Calculated properties

With DFT (r2SCAN), we obtain for the (11-20) surface of InAlSe2 (space group R3m) (5.6 Å film) an IP of 5.22 eV.
Calculations on a neutral S vacancy (site 1 of 3) in a sheet of Bi5SbS3Te6 (30-atom cell) with HSE03 (remark: doubtful: the cells may differ in a second way, such as a distortion that only some of them made, so their differences needn't come from the stated change) yield an IP of 5.12 eV.
Calculations on a sheet of SnAu2F8 with DFT (r2SCAN) yield an IP of 9.28 eV.
With DFT (PBEsol), we obtain for a (100)-oriented tetragonal KNaGdTaO5 surface (space group P4/nmm, No. 129) (film 8.5 angstroms in thickness) an IP of 3.84 eV.
With DFT (PBEsol), we obtain for a (11-20)-oriented trigonal InGaNAs surface (space group P3m1, No. 156) (film 3.8 angstroms in thickness) an IP of 5.37 eV.
With DFT (PBEsol), we obtain for a (11-20)-oriented trigonal CsGeBiBr6 surface (space group P312, No. 149) (film 3.6 angstroms in thickness) an IP of 6.10 eV.
Calculations on a (100)-oriented tetragonal CaMgSi2P4 surface (space group I-4, No. 82) (film 9.5 angstroms in thickness) with hybrid DFT (HSE06) yield an IP of 5.76 eV.
Calculations on a (101)-oriented surface of tetragonal mercury sulfide (HgS) (space group P4_2/mnm, No. 136) (film 14.4 angstroms in thickness) with DFT (PBEsol) yield an IP of 5.83 eV. Experiment gives HgS (phase not stated) an ionisation energy of 5.9 eV (photoelectric threshold).
With DFT (r2SCAN), we obtain for a (010)-oriented monoclinic GaAl2PSb2 surface (space group Cm, No. 8) (film 10.5 angstroms in thickness) an IP of 5.21 eV.
Calculations on a (010)-oriented monoclinic CsMgTlTe2 surface (space group C2/m, No. 12) (film 9.4 angstroms in thickness) with DFT (PBEsol) yield an IP of 4.31 eV.
With hybrid DFT (HSE06), we obtain for a (11-20)-oriented trigonal Ba2SnTe3 surface (space group P-3m1, No. 164) (film 4.8 angstroms in thickness) an IP of 4.44 eV.
Calculations on a sheet of monoclinic BiSb3S3Te3 (space group Pm, No. 6) (2 layers thick) with mTASK (remark: doubtful) yield an IP of 4.80 eV.
With HISS, we obtain for the neutral Cl vacancy (2-fold site) in a sheet of silver tetrachloroaurate (AgAuCl4) (36-atom supercell) (remark: doubtful) an IP of 8.24 eV.
With WC, we obtain for a (100)-oriented tetragonal NaBeP surface (space group P4/nmm, No. 129) (film 9.4 angstroms in thickness) an IP of 3.67 eV.
Calculations on a sheet of orthorhombic InGaS2Se (space group Cmc2_1, No. 36) (1-layer) with HSE06+D3 yield an IP of 7.24 eV.
With DFT (PBEsol), we obtain for a (010)-oriented triclinic Mg2Pb2Se3Te surface (space group P1, No. 1) (film 10.4 angstroms in thickness) (remark: doubtful: the cell's symmetry or starting geometry may have kept it from a lower structure) an IP of 4.74 eV.